DFT results

When CSi7 in I-42m is calculated with DFT-PBEsol, the isotropic shear modulus μ (Hill approximation) is 74.35 GPa, the isotropic Young's modulus in the Voigt–Reuss–Hill (VRH) scheme is 183.2 GPa, the second-order elastic constant C11 is 186.4 GPa, the second-order elastic constant C12 is 77.14 GPa and the second-order elastic constant C13 is 77.73 GPa.
We ran PET-OMat-S (machine-learned potential) on FeNiB2 in P21/m (+0.8% uniaxial strain along [001]) and found that its cell volume per atom is 8.0 A^3/atom.
When MgSnO2 in P4/nmm is calculated with PET-MAD-S 1.6 (machine-learned potential), the cell volume per atom is 14.9 A^3/atom.
When Ru7Rh2Pt5 in P3m1 (+2.4% biaxial strain in the (10-10) plane, other dimensions held) is calculated with DFT-PBEsol, the mean NN distance is 2.652 Å, the shortest bond length from Pt to its first coordination sphere is 2.730 Å and the distance from Pt to its farthest first-shell neighbor is 2.951 Å.
We ran DFT-PBEsol on RuNiGeSi in P21/m (on the lattice of CoNiGeSi) and found that its electronic DOS in a window of about ±0.2 eV centered on the Fermi energy is 0.420 states/eV per atom.
We ran r2SCAN+rVV10 on CsLaP2O7 in P4/mmm (remark: doubtful: it includes the strain energy of another functional's geometry) and found that its formation energy per atom is -2.38 eV per atom.
We ran DFT-r2SCAN on RbNiSiO4 in Pna21 and found that its net spin moment is 0.00 μ_B/atom.
We ran DFT-PBEsol on TiNbN2 in R-3m and found that its cell volume per atom is 10.0 A^3/atom.
We ran DFT-PBE on ZrPtSi2 in Pmn21 (-1.2% biaxial strain in the (010) plane) and found that its cell volume per atom is 15.8 A^3/atom.
We ran DFT-PBEsol on NbZrCN in P4/mmm (at 8 GPa) and found that its relative volume change is -2.578 %.
When WMo2Si6 in C222 (-0.8% uniaxial strain along [010]) is calculated with DFT-PBEsol, the energy relative to the unstrained structure is 1.148 meV atom⁻¹ and the uniaxial normal stress (compression negative) is -3.356 GPa.
When ordered SrZr0.5Ti0.5O3 in Amm2 is calculated with rigid-ion Morse (force field) (remark: doubtful), the cell volume per atom is 13.3 A^3/atom.